Calculated properties

According to r²SCAN, NSi3V5 (space group P6_3/mcm) has an average Bader charge of V of 1.02 e, an average Bader charge of Si of -1.18 e and an average Bader charge of N of -1.58 e.
At the r²SCAN+rVV10 level, K2Po (space group Fm-3m) shows an average Bader charge of K of 0.77 e and an average Bader charge of Po of -1.53 e.
According to r²SCAN, MoTa3Zn8 (space group P3m1) has an average Bader charge of Ta of 0.71 e, an average Bader charge of Mo of 0.05 e and an average Bader charge of Zn of -0.27 e.
According to r²SCAN+U, Ba3CaLa2Cu6O13 (space group Cm) has an average Bader charge of Ba of 1.55 e, an average Bader charge of Ca of 1.60 e, an average Bader charge of La of 2.12 e, an average Bader charge of Cu of 1.03 e and an average Bader charge of O of -1.28 e.
At the r²SCAN level, Hf2Mn (space group P-3m1) shows an average Bader charge of Hf of 0.45 e and an average Bader charge of Mn of -0.91 e.
At the r²SCAN+rVV10 level, AsBa2BiGa (space group P2_1/m) shows an average Bader charge of Ba of 1.28 e, an average Bader charge of Ga of -0.13 e, an average Bader charge of Bi of -0.99 e and an average Bader charge of As of -1.44 e.
At the r²SCAN level, In5MnSc (space group P4/mmm) shows an average Bader charge of Sc of 1.40 e, an average Bader charge of Mn of 0.26 e and an average Bader charge of In of -0.33 e.
According to r²SCAN, BaO4SiZn (space group P6_3) has an average Bader charge of Ba of 1.66 e, an average Bader charge of Zn of 1.33 e, an average Bader charge of Si of 3.30 e and an average Bader charge of O of -1.57 e.
At the r²SCAN level, HfPd5Zn4 (space group P4/mmm) shows an average Bader charge of Hf of 1.52 e, an average Bader charge of Pd of -0.67 e and an average Bader charge of Zn of 0.46 e.
At the r²SCAN level, NiPb2S5U (space group Cmc2_1) shows an average Bader charge of Pb of 1.13 e, an average Bader charge of Ni of 0.67 e, an average Bader charge of U of 2.10 e and an average Bader charge of S of -1.00 e.
At the r²SCAN level, BaRhSn (space group P4/nmm) shows an average Bader charge of Ba of 1.11 e, an average Bader charge of Rh of -0.79 e and an average Bader charge of Sn of -0.32 e.
At the r²SCAN level, CaUMo4O16 (space group P2/c) shows an average Bader charge of Ca of 1.68 e, an average Bader charge of U of 3.14 e, an average Bader charge of Mo of 2.82 e and an average Bader charge of O of -1.01 e.
According to r²SCAN, Na2RuOsO6 (space group P21/c) has an average Bader charge of Na of 0.89 e, an average Bader charge of Ru of 2.07 e, an average Bader charge of Os of 2.48 e and an average Bader charge of O of -1.05 e.
According to r²SCAN, Sc3PtC (space group Pm-3m) has an average Bader charge of Sc of 1.63 e, an average Bader charge of Pt of -2.63 e and an average Bader charge of C of -2.27 e.
According to r²SCAN, C2O4Ti9 (space group P-3c1) has an average Bader charge of Ti of 1.15 e, an average Bader charge of C of -2.23 e and an average Bader charge of O of -1.48 e.
According to r²SCAN+rVV10, AlTa2Te4 (space group P2_1/c) has an average Bader charge of Al of 1.15 e, an average Bader charge of Ta of 1.00 e and an average Bader charge of Te of -0.78 e.
At the r²SCAN level, AgS8Ti4 (space group R-3m) shows an average Bader charge of Ag of 0.59 e, an average Bader charge of Ti of 1.83 e and an average Bader charge of S of -0.99 e.
At the r²SCAN+rVV10 level, HfPdSe2 (space group P2_1/c) shows an average Bader charge of Pd of -0.39 e, an average Bader charge of Hf of 1.95 e and an average Bader charge of Se of -0.78 e.
At the r²SCAN level, NbAsO4 (space group Pnna) shows an average Bader charge of Nb of 2.90 e, an average Bader charge of As of 1.86 e and an average Bader charge of O of -1.19 e.
According to r²SCAN, AuHo (space group Cmcm) has an average Bader charge of Ho of 1.64 e and an average Bader charge of Au of -1.64 e.
At the r²SCAN level, AlSi2Y6 (space group Immm) shows an average Bader charge of Y of 1.09 e, an average Bader charge of Al of -2.52 e and an average Bader charge of Si of -2.02 e.
At the r²SCAN+rVV10 level, BiSb3 (space group Pmm2) shows an average Bader charge of Bi of 0.23 e and an average Bader charge of Sb of -0.08 e.
According to r²SCAN, Ni4Pt3 (space group I4/mmm) has an average Bader charge of Ni of 0.23 e and an average Bader charge of Pt of -0.30 e.
At the r²SCAN level, AuPdSnY (space group F-43m) shows an average Bader charge of Y of 1.75 e, an average Bader charge of Pd of -0.84 e, an average Bader charge of Au of -1.07 e and an average Bader charge of Sn of 0.17 e.
According to r²SCAN+rVV10, AgBr6K3Rb2 (space group C2/m) has an average Bader charge of Rb of 0.83 e, an average Bader charge of K of 0.84 e, an average Bader charge of Ag of 0.55 e and an average Bader charge of Br of -0.78 e.
At the r²SCAN+U level, AgCuF3 (space group Pbam) shows an average Bader charge of Ag of 0.81 e, an average Bader charge of Cu of 1.44 e and an average Bader charge of F of -0.75 e.
At the r²SCAN+rVV10 level, NpOBr2 (space group Cm) shows an average Bader charge of Np of 2.34 e, an average Bader charge of O of -1.20 e and an average Bader charge of Br of -0.57 e.
According to r²SCAN, C15 Rh2Sr has an average Bader charge of Sr of 1.29 e and an average Bader charge of Rh of -0.64 e.
At the r²SCAN level, wurtzite MnSe shows an average Bader charge of Mn of 1.14 e and an average Bader charge of Se of -1.14 e.
According to r²SCAN, In5Pt3Y2 (space group Cmc2_1) has an average Bader charge of Y of 1.73 e, an average Bader charge of Pt of -1.64 e and an average Bader charge of In of 0.29 e.
According to r²SCAN+rVV10, AsBr6CsRb2 (space group P2_1/c) has an average Bader charge of Cs of 0.84 e, an average Bader charge of Rb of 0.85 e, an average Bader charge of As of 1.09 e and an average Bader charge of Br of -0.61 e.
According to r²SCAN, Hf3Zr3AlSb2 (space group P-62m) has an average Bader charge of Hf of 0.73 e, an average Bader charge of Zr of 1.05 e, an average Bader charge of Al of -1.61 e and an average Bader charge of Sb of -1.86 e.